{"compound": "α-cristobalite SiO2(101) with 4.9 single silanols per nm²", "system": "loss peak (mostly the O-H stretch of hydrogen-bonded OH bonded to Si) in the infrared difference spectrum (after less before, reacting groups only, field normal to the surface, 20 cm-1 line width) of the step O-MoOCl3* + H → O-MoOCl2* + HCl (earlier: MoOCl4 binds at O-H and loses Cl as HCl), 1.6 nm² cell", "method": "r²SCAN+rVV10", "remark": "such values missed their lab check in r2SCAN+rVV10; the product may have lower forms", "harm. freq. [cm-1]": 3671}
{"compound": "gallium(III) antimonide", "space_group": "F-43m, no. 216", "system": "knocked-on antimony atom, individual trajectory, 144-atom cell, T = 0 K, struck atom bound to 4 Ga atoms and given 13.1 eV of kinetic energy, directed about 3° from [100] and 52° from the direction of a bonding partner, Ga atom 4.7 Å forward along the recoil axis at a lateral offset of 2.0 Å", "method": "r²SCAN molecular dynamics", "potential energy relative to the perfect crystal at 76.92 fs [eV]": 7.18, "potential energy relative to the perfect crystal at 119.6 fs [eV]": 9.43, "potential energy relative to the perfect crystal at 172.1 fs [eV]": 9.94, "potential energy relative to the perfect crystal at 254.6 fs [eV]": 10.88, "potential energy relative to the perfect crystal at 382.1 fs [eV]": 9.85, "potential energy relative to the perfect crystal at 574.06 fs [eV]": 5.41}
{"compound": "near-interface germanium interstitial in HfO2/SiO2/strained Si0.75Ge0.25(001) (lattice-matched in plane to Si)", "system": "2.3 Å into the amorphous SiO2 from interface 4, the lower (001) face of Si0.75Ge0.25 against SiO2, bonded to 3 O at charge +2, bonded to 1 H + 1 O + 1 Si at charge 0", "method": "TASK", "remark": "one site in one model; one charge is only metastable; the same calculation in HSE06 missed its lab check", "thermodynamic charge transition level ε(+2/+1) referenced to the Si0.75Ge0.25 valence band maximum [eV]": -0.53}
{"compound": "molybdenum hemicarbide", "space_group": "Pbcn, no. 60", "system": "ζ-Fe2N-type structure (a < c < b), uniaxial tension along [010], other stresses relaxed", "method": "r²SCAN", "remark": "past the first instability in r2SCAN", "smallest molybdenum–carbon separation at maximum stress between atoms that were neighbours at zero strain [Å]": 2.02, "maximum Mo–C bond length at peak stress (bonds as defined in the unstrained crystal) [Å]": 2.27}
{"compound": "missing Si atom close to the Si3N4/Si(111) heterointerface", "system": "1.7 Å on the Si side of interface 1, site bonded to 4 Si atoms", "method": "HISS", "remark": "one site in one model; one charge is only metastable; the same calculation in HSE06 missed its lab check", "trap energy E_T − E_V for the -1/-2 transition, referenced to the Si valence band [eV]": 1.52}
{"compound": "clean NiSi(010) (Pnma setting, b the shortest axis)", "system": "C atom (bonded to H and 2 C, and to Ni of the surface) of intact adsorbed Ru(EtCp)2, adsorption density 0.44 nm⁻²", "method": "r²SCAN ΔSCF on r²SCAN+rVV10 geometries", "remark": "its lab check passed, but had no case like this; the thin slab distorts; the surface is metastable, as it has a lower form; partly dissociated, with a bond stretched by over 18%", "C 1s BE (vs. E_F, one-point calibration to experiment) [eV]": 284.16}
{"compound": "HfO2 (polar orthorhombic, Pca2_1) co-doped with La on 3.12% and Y on 3.12% of cation sites, with charge-compensating vacancies on 1.56% of the O sublattice", "system": "zero external stress, random alloy modelled by one Hf30LaYO63 SQS", "method": "PBEsol", "mean strain-clamped static permittivity, electronic plus ionic": 22.7, "static dielectric tensor component ε_11 at fixed strain, with 1 along the long axis a": 20.5, "clamped static relative permittivity along b": 24.2, "polar-axis (c) static dielectric constant, strain-clamped": 23.4}
{"compound": "m-hafnium(IV) oxide", "system": "(Nb_{Hf} + Y_{Hf}) complex, charge -1, spin 1/2, about C1 symmetry, nucleus: Nb with 7 O at 2.00 to 2.26 Å, part of the defect and with the most spin", "method": "DD-PBE0 on HSE06 geometries", "remark": "not checked against measurements", "eQV_zz/h of the ⁹³Nb nucleus [MHz]": -115}
{"compound": "diffusion of Re along a Σ9 (114)[1-10] symmetrical tilt grain boundary in body-centred cubic Mo", "method": "r²SCAN", "remark": "this method missed its lab check", "diffusion activation energy along [1-10], including any defect formation [eV]": 2.65, "diffusion activation energy along [22-1], including any defect formation [eV]": 2.84, "minimum activation energy over directions, referenced to bulk diffusion [eV]": -1.92, "Q_gb,min − Q_bulk + E_seg [eV]": -2.47}
{"compound": "GaP (space group F-43m) doped with Si to 1.5×10²¹ cm⁻³ (6.25% substitution of P)", "system": "periodic dopants in the neutral charge state, lattice vectors of the r2SCAN-relaxed undoped host, spin-orbit effects omitted", "method": "r²SCAN", "remark": "not checked against measurements", "penetration of the Fermi level into the valence band [eV]": 0.285, "Fermi level position below the conduction band minimum [eV]": 1.942}
{"compound": "reaction SiH3N(CH3)2* → SiH2N(CH3)2* + H* on Si-terminated IrSi(011) (axes b < a < c) precovered with 2.5 CH2CHCH2 per nm²", "system": "1.57 nm² of surface per periodic cell", "method": "harmonic transition-state theory on r²SCAN+rVV10//rev-vdW-DF2", "remark": "the same calculation in rev-vdW-DF2 missed its lab check on clean surfaces' barriers; the layer rearranges into a higher form than its reference, and a lower one may exist; it may split as it lands; may be too fast, as any rise to the separated fragments isn't counted", "log10(k_1/s⁻¹), forward step, T = 200 °C": 10.9, "log10(k_1/s⁻¹), forward step, T = 300 °C": 11.1, "log10(k_1/s⁻¹), forward step, T = 400 °C": 11.3}
{"compound": "elementary step SiFI* → SiI* + F* at the Si/Ti-terminated (0001) surface of Ti5Si3", "method": "rev-vdW-DF2", "remark": "this method missed its lab check; the program warned about an electronic state; the barrier may be too low, as DFT didn't follow the whole path", "reaction barrier measured from the adsorbed reactant [eV]": 0.29}
{"compound": "2H-tungsten(IV) sulfide", "system": "Na_{W} center", "method": "DD-RSH-CAM", "remark": "a charge may not be stable", "minimum stable charge state [e]": -3}
{"compound": "single Ni atom adsorbed at the B step edge (triangular microfacet) of Hf(0001)", "method": "transition-state theory on PBEsol", "remark": "the same calculation in r2SCAN+rVV10 missed its lab check on barriers; the prefactor is assumed, and may be tenfold off", "push-out rate per path for descending the step at 25 °C [s⁻¹]": 1100, "push-out rate per path for descending the step at 100 °C [s⁻¹]": 83000, "push-out rate per path for descending the step at 250 °C [s⁻¹]": 1.2e+07, "push-out rate per path for descending the step at 400 °C [s⁻¹]": 1.9e+08}
{"compound": "Ga dangling bond (backed by three N) with the Ga replaced by Zn, near the interface of Si3N4 on the polar faces of GaN", "system": "0.6 Å deep in GaN, interface 1, Ga-face (0001) GaN/Si3N4", "method": "HISS", "remark": "one site in one model; a hybrid's energy for a metal is a doubtful reference; not checked against measurements", "passivation reaction energy (negative if exothermic) exchanging atoms with hcp Zn and α-Ga (Fermi level at mid-gap of GaN) [eV]": 0.45}
{"compound": "adlayer of Me-amd on Al/Cu-terminated η2-CuAl(001) (axes b < c < a)", "system": "1.48 nm² cell, Me-amd: N,N'-dimethylacetamidinate", "method": "rev-vdW-DF2", "remark": "not checked against measurements; a forced packing, past saturation", "coverage-dependent average formation energy per adsorbate, θ = 4.1 nm⁻², relative to CH4, NH3 and H2 in the gas phase [eV]": 3.10}
{"compound": "bare Pd(111) surface", "system": "N atom (in H6NSi3; bonded to 3 Si, and to Pd of the surface) of reacted trisilylamine (split into H6NSi3 (on Pd) and 3 × H (on Pd)), adsorption density 0.95 nm⁻²", "method": "r²SCAN on r²SCAN+rVV10 geometries", "remark": "other products may be lower", "Bader charge on N in the ground state [e]": -2.14, "QTAIM charge of N in the presence of the core hole, including the hole's charge [e]": -1.73, "Bader electron gain ΔN of the adsorbate in response to core ionization (overestimates the transferred charge)": 0.93}
{"compound": "reaction of NbCl4I with HI to form NbCl3I2 and HCl in the gas phase", "method": "transition-state theory with Eckart tunneling on PBE0-D3(BJ)//ωB97X-D3(BJ)", "remark": "the same calculation in ωB97M-V missed its lab check on rates", "log10 of the high-pressure-limit rate constant (cm³ molecule⁻¹ s⁻¹) at 100 °C": -16.1, "log10 of the high-pressure-limit rate constant (cm³ molecule⁻¹ s⁻¹) at 200 °C": -15.6, "log10 of the high-pressure-limit rate constant (cm³ molecule⁻¹ s⁻¹) at 300 °C": -15.2, "log10 of the high-pressure-limit rate constant (cm³ molecule⁻¹ s⁻¹) at 400 °C": -14.9}
{"compound": "8-cation-layer free-standing (100) slab of NaCl-type GaN (Fm-3m)", "system": "2×2 surface unit cell, area 36 Å², H2O adsorbed on both sides, 2 on each", "method": "r²SCAN+rVV10", "remark": "not checked against measurements; it may have no barrier to the lower form; only metastable", "surface stress component parallel to the 5.96 Å lattice vector (positive = tensile) [N/m]": -0.72, "surface stress σ_s perpendicular to the 5.96 Å cell vector (negative if compressive) [N/m]": -0.72, "abs. shear surface stress (along the 5.96 Å cell axis) [N/m]": 0.00}
{"compound": "bare Cu(111)", "system": "surface Cu atom (bonded to 9 Cu, and to O of the adsorbate; 0.1 Å above the adsorbate-free surface's top heavy atom; one of 2 alike) beside intact adsorbed SiMe(OMe)3, coverage 1.14 per nm²", "method": "r²SCAN+rVV10", "shortest Cu–Cu bond [Å]": 2.52, "longest Cu-Cu bond distance [Å]": 2.56, "d(Cu–O_ads) [Å]": 2.25}
{"compound": "H interstitial close to the Si(001)/HfSiO4 interface", "system": "0.1 Å into the amorphous HfSiO4 from interface 2, the lower (001) face of Si against HfSiO4, bonded to 2 Si at charge +1, bonded to 1 Si at charge -1", "method": "HSE06", "remark": "one site in one model; this method missed its lab check", "isotropic 29Si hyperfine parameter at the most spin-polarized atom in charge state 0 [MHz]": -239.4}
{"compound": "cubic boron monoarsenide", "space_group": "F-43m, no. 216", "system": "diffusion of interstitial potassium, path: the lowest for long-range travel, charge +1", "method": "HSE06", "remark": "not checked against measurements", "diffusion barrier [eV]": 1.35, "volume of migration, defined as +∂E_m/∂p [Å^3]": 1.0, "dE_m/dε for in-plane biaxial strain, (001) plane (ε > 0 in tension, min. over orientations) [meV/%]": -33, "biaxial strain sensitivity of the activation energy for migration, (001) plane, tension positive, signed maximum over orientations [meV/%]": 24, "(∂E_m/∂ε)_min over orientations, uniaxial stress along [110], tension positive [meV/%]": -134, "maximum strain derivative of the migration barrier over orientations, uniaxial stress along [110] (tensile strain positive) [meV/%]": 101}
{"compound": "a-In-Zn-O (cation ratio In:Zn = 2:1)", "system": "O atom (bonded to 3 In and 1 Zn at 2.02 to 2.22 Å), defect-free quenched configuration #5", "method": "LAK on r²SCAN geometries", "remark": "such values missed their lab check; a learned potential made the glass; the sign means little, as η is near 1", "nuclear quadrupole coupling constant C_Q of ¹⁷O [MHz]": 1.71}
{"compound": "the reaction SiH2Cl2* → SiHCl2* + H* on Si-terminated C54-TiSi2(111) precovered with 15.4 F per nm²", "system": "1.36 nm² cell", "method": "harmonic transition-state theory on r²SCAN+rVV10//rev-vdW-DF2", "remark": "the same calculation in rev-vdW-DF2 missed its lab check on clean surfaces' barriers; the layer has a lower arrangement that the search missed; the surface itself rearranges; counts from the reactant's rearranged layer; may include a further rebuilding of the surface; may be too fast, as any rise to the separated fragments isn't counted", "log10 of the reactive sticking coefficient at 300 °C, neglecting site blocking by the layer": -12.7}
{"compound": "polar orthorhombic (Pca21) ZrO2", "system": "(101) film at +1% biaxial strain", "method": "r²SCAN+rVV10", "mean bond length around Zr [Å]": 2.152}
{"compound": "amorphous Ga-Zn oxide (Ga:Zn = 2:1)", "system": "Zn atom (neighbours O at 1.91, 1.94, 1.98 and 2.15 Å; nearest metal Zn at 2.89 Å; 2.56 Å from the defect) at interstitial H (charge +1; as a hydroxyl; nearest metals Ga at 2.3 Å, Zn at 2.6 Å, Zn at 2.6 Å, Ga at 3.1 Å and Zn at 3.1 Å)", "method": "r²SCAN", "remark": "such values missed their lab check; a learned potential made the glass", "electric quadrupole interaction constant C_Q(⁶⁷Zn) [MHz]": 29.2, "η (EFG)": 0.30}
{"compound": "aqueous cleavage of the Ga-O bond of Ga(OH)2(H2O)-OSn(OH)3 (a cluster model of an oxide of In, Ga, Zn or Sn, such as IGZO or ITO) by acid hydrolysis with H3O⁺", "system": "3 more waters included explicitly, 1 mol dm⁻³ etchant, proceeds by hydrolysis", "method": "PBE0-D3(BJ)/SMD//B3LYP-D4", "remark": "this method missed its lab check; includes the metal's uptake of water; the metal may hold too few waters; forms with a further bridge, which can be much lower, were left out", "ΔG(TS) relative to separated reactants (Ga–O bond breaking, H transfer, 25 °C) [kJ/mol]": -12.8, "ΔG_PC relative to isolated reactants (T = 25 °C) [kJ/mol]": -54.1}
{"compound": "bare Ru(0001) surface", "system": "C atom (bonded to H, 2 C and Hf, and to Ru of the surface) of intact adsorbed Hf(MeCp)2Me(OMe), adsorption density 0.63 nm⁻²", "method": "PBEsol ΔSCF on r²SCAN+rVV10 geometries", "remark": "its lab check passed, but had no case like this; partly dissociated, with a bond stretched by over 18%; at best metastable, as a reacted form is lower", "C 1s BE (vs. E_F, one-point calibration to experiment) [eV]": 284.57}
{"compound": "one adsorbed Cu atom on a (111)-oriented Ag substrate compressed by 3% along both in-plane directions", "method": "r²SCAN+rVV10", "nearest-neighbour distance to Ag at the saddle point for the most facile hop [Å]": 2.47, "height above the topmost atom of the clean surface at the saddle point of the lowest-barrier hop [Å]": 1.88, "Bader charge in the transition state (TS) of the easiest hop [e]": 0.06, "magnitude of the Hirshfeld atomic spin population N↑ − N↓ of the adatom at the easiest hop's saddle point [μB]": 0.00}
{"compound": "Cd-doped wurtzite ZnO with Cd on 25% of cation sites", "system": "(0001) film, in-plane biaxial strain -3%, a single quasi-random Zn36Cd12O48 configuration", "method": "r²SCAN+rVV10", "mass density ρ [g/cm^3]": 6.279, "ω_eff,⊥ of the polar phonons (⊥ c) [cm-1]": 393, "effective frequency of polar phonons polarized along c [cm-1]": 405}
{"compound": "SiH4 adsorbed on Ru/Si-terminated CsCl-type RuSi(110) precovered with 7.2 Cl per nm²", "system": "0.97 nm² cell", "method": "r²SCAN+rVV10//rev-vdW-DF2", "remark": "the same calculation in rev-vdW-DF2 missed its lab check on clean surfaces; the surface itself rearranges; the layer rearranges into a higher form than its reference, and a lower one may exist; an adsorbed state may be short-lived; it may split as it lands", "ΔE_ads relative to the clean surface (positive = weaker adsorption) [eV]": 0.84}
{"compound": "tetragonal MoSi2(110) surface (Mo/Si-terminated) containing one Sc-on-Si point defect at a depth of 2.3 Å", "method": "RPBE on rescaled rev-vdW-DF2 geometries", "remark": "the same calculation in rev-vdW-DF2 missed its lab check on pure metals", "substitution energy of Sc for Si relative to bulk Sc and bulk Si [eV]": 1.19, "E_seg (vs. equivalent site 4.5 Å deep, negative when this site is preferred) [eV]": -0.06}